{"formula": "Co2Pd2Ni", "sg": "I4mm", "xc": "MACE-MPA-0 (machine-learned potential)", "K0 [GPa]": 184}
{"formula": "BaAg2GaGe", "sg": "P4/nmm", "xc": "DFT-PBEsol", "K0 [GPa]": 64}
{"formula": "SnSiCo6Ge4", "sg": "P6/mmm", "xc": "PET-OMat-S (machine-learned potential)", "K0 [GPa]": 161}
{"formula": "AlBiO₄ (aluminum bismuth oxide)", "sg": "Cmmm", "xc": "MACE-MPA-0 (machine-learned potential)", "K0 [GPa]": 179}
{"formula": "Ta-Mo compound Ta₅Mo₄", "sg": "I4/mmm", "xc": "EAM (force field)", "K0 [GPa]": 219}
{"formula": "Hf2Ti2N3", "sg": "C2/m", "xc": "DFT-PBEsol", "K0 [GPa]": 230}
{"formula": "MgY2Ni9", "sg": "R3m", "xc": "DFT-PBEsol", "K0 [GPa]": 152}
{"formula": "Ti₂Rh₄Ni₂B (titanium rhodium nickel boride)", "sg": "I4/mmm", "xc": "DFT-PBEsol", "K0 [GPa]": 242}
{"formula": "Ti-Ru compound Ti₅Ru", "sg": "P6₃/mmc", "xc": "PET-OMat-S (machine-learned potential)", "K0 [GPa]": 126}
{"formula": "Sr₂Bi₂O₂Te₃", "sg": "C2/m", "xc": "DFT-PBEsol", "K0 [GPa]": 35}
{"formula": "Ti-Co-Cu compound TiCoCu₂", "sg": "Fmmm", "xc": "SevenNet-l3i5 (machine-learned potential)", "K0 [GPa]": 157}
{"formula": "Ra-Zn-Bi compound Ra₂ZnBi₂", "sg": "Ibam", "xc": "PET-MAD-S 1.6 (machine-learned potential)", "K0 [GPa]": 32}